DFT results

We ran r2SCAN on BaNb<sub>2</sub>O<sub>3</sub>(PO<sub>4</sub>)<sub>2</sub> (space group R32) and found that its net magnetic moment μ is 0.00 Bohr magnetons per atom. We ran PBE on a LaRu<sub>2</sub>(0001) slab (space group P6<sub>3</sub>/mmc) (different surface termination) and found that its surface energy γ is 1.33 J m⁻². When lutetium oxysulphate (Lu<sub>2</sub>O<sub>2</sub>(SO<sub>4</sub>)) (space group C2/c) is calculated with r2SCAN, the formation energy from the elements is -2.89 eV atom⁻¹. We ran our DFT code (PBEsol) on AlN: AlN with 1 C, 1 Si and 2 H added, and 1 Al and 1 N removed, structure 2fac40 and found that its net change in energy since the start is -0.66 eV. We ran r2SCAN+rVV10 on K<sub>2</sub>Au<sub>2</sub>ZrTe<sub>4</sub> (space group C222) and found that its theoretical energy band gap is 1.28 eV. We ran r2SCAN on MgMoO<sub>3</sub> (space group C2/m) and found that its compression modulus is 149 GPa. We ran r2SCAN on RbLiWO4 (space group I-4) and found that its E<sub>ST</sub> (electron) is 0.96 eV, its separation between the self-trapped electron level and the bottom of the conduction band is 2.45 eV and its energy level below the CBM of an electron self-trapped on W is 2.45 eV. We ran r2SCAN+rVV10 on a CuTcO<sub>4</sub>(1 0 0) slab (space group I-4) and found that its surface energy γ is 0.33 J m⁻². We ran r2SCAN on GdYAc<sub>2</sub>O<sub>6</sub> (space group P2<sub>1</sub>/c) and found that its theoretical energy band gap is 4.72 eV. We ran PBE on Ba<sub>2</sub>Bi (space group P6<sub>3</sub>/mmc) and found that its net magnetic moment μ is 0.00 Bohr magnetons per atom. When Sr2Y2RhPd3 (space group Pmm2) is calculated with r2SCAN, the net magnetic moment μ is 0.00 Bohr magnetons per atom. When LiBiO<sub>2</sub> (space group P-3m1) is calculated with r2SCAN+rVV10, the formation energy from the elements is -1.36 eV atom⁻¹. When SnICl (space group P4/nmm) is calculated with r2SCAN+rVV10, the net magnetic moment μ is 0.00 Bohr magnetons per atom. We ran r2SCAN on BaBr<sub>2</sub>·2H<sub>2</sub>O (space group C2/c) and found that its V/N is 16.0 Å^3/atom. When a 4H-SiC crystal grown in hydrogen (10^0 bar, 1600 °C, anion share 1) with Al incorporated at 10^18.7 cm⁻³ is calculated with VASP (PBEsol with hybrid band edges) (remark: hydrogen from H2 or its compound with the anion, whichever gives it the lower chemical potential), the base-10 logarithm of the hole concentration per cm³ is 16.39, the thermal ionisation energy of the acceptor is 0.354 eV, the base-10 logarithm of the compensating charge per cubic centimeter is 14.91 and the supersaturation (μ − μ<sub>sat</sub>) is -0.497 eV. We ran r2SCAN+rVV10 on the (331) surface of Ca2RuPd (space group Fm-3m) (another cut) and found that its surface energy γ is 1.31 J m⁻².